Task: estimate the r²SCAN+rVV10 with PBEsol's Born charges and ε∞ result for (Y, Sb) co-doped rutile TiO$_{2}$ with 1 Y and 1 Sb on Ti sites in 8 formula units (lowest arrangement found, stress-free, space group C2/m, the ideal rutile cell's axes a ≤ b, single domain at 0 K and fixed strain) (remark: this method missed its lab check; functionals disagree on whether it's polar; undoped rutile TiO2 comes out much too soft).
Answer: c-axis relative permittivity between −1 and +1 MV/cm 131, induced polarization along c at 1 MV/cm 11.50 μC/cm2 and ESD at 1 MV/cm along c 5.36 J/cm³

Q: What does r²SCAN ΔSCF on r²SCAN+rVV10 geometries give for a Si atom (bonded to 2 Cl, and to Co and Si of the surface) of intact adsorbed SiCl2 on (111)-oriented CoSi$_{2}$ with a bare surface ending in the atomic planes Si, Co, Si (adsorption density 0.91 nm⁻²) (remark: not checked against measurements)?
A: The Si 2p3/2 binding energy shift relative to Si bonded to 2 Cl in gas-phase SiCl$_{2}$, with the work function of the adsorbate-free surface added is -3.24 eV, the initial-state Si 2p3/2 CLS vs Si bonded to 2 Cl in SiCl$_{2}$(g), after adding Φ of the adsorbate-free surface is 0.47 eV and the core-hole relaxation component of the silicon 2p3/2 binding energy shift relative to Si bonded to 2 Cl in an isolated SiCl$_{2}$ molecule, vacuum-aligned by adding the work function of the adsorbate-free slab is -3.71 eV.

Q: What does HSE06 (partly with r²SCAN force constants) + T-matrix and Boltzmann transport give for interstitial V in diamond cubic Si (space group Fd-3m) (charge +2, 3 unpaired electrons, no free-carrier scattering, 1e20 defects/cm³) (remark: the same calculation in r2SCAN missed its lab check on dopants that give free carriers; leaves out scattering by the defect's spin or reorientation)?
A: The phonon thermal conductivity at 300 K with mean free paths limited to 20 nm by boundary scattering is 13.6 W/(m K), the phonon thermal conductivity at 300 K with mean free paths limited to 100 nm by boundary scattering is 27.6 W/(m K) and the phonon thermal conductivity at 300 K with mean free paths limited to 1000 nm by boundary scattering is 49.0 W/(m K).

Q: What does ωB97M-V//ωB97X-D3(BJ) give for the gas-phase ion-pair formation e⁻ + ZnMe(dmp) → ZnMe⁻ + dmp⁺ (rearranged) + e⁻ (dmp: 3-dimethylaminopropyl) (remark: not checked against measurements)?
A: The thermochemical threshold E$_{th}$(0 K) is 7.47 eV.

Q: What does transition-state theory on r²SCAN+rVV10 give for MoO2Cl2 adsorbed on a full inhibitor layer of (dimethylamino)trimethylsilane (bound by SiMe3(NMe2) → SiC5H14N* + ½ H2; 1.9 per nm²), less one molecule per cell, on clean Ru(0001) (supercell area 1.57 nm², p$_{gas}$ = 10 Pa) (remark: not checked against measurements; with estimated vibrations)?
A: The log10(equilibrium coverage) of the molecularly adsorbed species at 400 °C, as a fraction of sites and with reactions neglected is 0.0.

Task: estimate the PBEsol ΔSCF on HSE06 geometries result for an Al atom (bonded to 1 H at 1.60 Å and 3 N at 1.91 to 1.92 Å; 0.7 Å into the Al0.25Ga0.75N from the interface at the metal face (0001) of Al0.25Ga0.75N) in a stack of Si$_{3}$N$_{4}$/Al$_{0.25}$Ga$_{0.75}$N system (polar Al$_{0.25}$Ga$_{0.75}$N orientations) (remark: atoms' shifts narrowly missed their lab check; one small model of the interface; the frozen core made Al's shifts 12% off in test molecules).
Answer: aluminum 2p binding energy minus its average over the interior of the Al$_{0.25}$Ga$_{0.75}$N -0.26 eV, initial-state shift ΔE$_{B}$ of the Al 2p level relative to its mean in the interior of the Al$_{0.25}$Ga$_{0.75}$N -0.23 eV and final-state term of ΔE$_{B}$(Al 2p) relative to the mean line in the Al$_{0.25}$Ga$_{0.75}$N interior -0.03 eV

Task: estimate the HSE06 on r²SCAN geometries result for a Zn atom (bonded to 5 O; to 4 O without the defect; 3.70 Å from the defect) at interstitial H (charge -1; as H on metal; nearest metals In at 1.9 Å, Zn at 2.1 Å, Ga at 2.1 Å, Zn at 2.3 Å and In at 3.1 Å) in amorphous InGaZnO$_{4}$ (remark: such values missed their lab check; a learned potential made the glass; usually not the lowest form at this charge).
Answer: QCC C_Q for Zn-67 -24.1 MHz

Task: estimate the r²SCAN+rVV10 result for the reaction HfCl4 → HfCl3* + Cl* at a full inhibitor layer of aniline (bound by aniline + OH* → C6H6N* + H2O; 3.6 per nm²) on wurtzite CoO(0001) with 5.7 bridging OH per nm² (a model of cobalt's native oxide) (1.40 nm² cell) (remark: not checked against measurements; from a constrained structure, not a true saddle; the constraint may raise the top).
Answer: apparent activation energy relative to the separated reactants -2.11 eV, activation barrier from the adsorbed state 0.36 eV and E$_{TS}$(inhibited) − E$_{TS}$(uninhibited), each at its best site 0.65 eV